Calculated properties

Calculations on a neutral Co vacancy in Co2AgCu [I4/mmm] (36-atom cell) with DFT (PBEsol) yield a density of electronic states g(E) within roughly 0.4 eV on either side of the Fermi level of 1.099 states/eV per atom, a DOS spin polarization near E_F of -72.18 %, a net spin magnetisation per cell of 28.95 μ_B and a max. atomic spin moment m_s of 1.748 μ_B.
Calculations on Ag1 Pd5 Zn4 [P4/mmm] with DFT (PBEsol) yield an elastic tensor component C33 of 188.0 GPa, an elastic tensor component C44 of 88.25 GPa, a Hill-averaged Poisson ratio of 0.345, a polycrystalline longitudinal sound velocity of 4.748 km/s, a transverse elastic wave velocity in the polycrystal of 2.311 km/s and a θ_D from elastic constants of 320.2 K.